{"formula": "RbPaAs2", "sg": "R-3m, No. 166", "xc": "r2SCAN+rVV10", "energy spacing of the two uppermost valence bands [eV]": 0.16}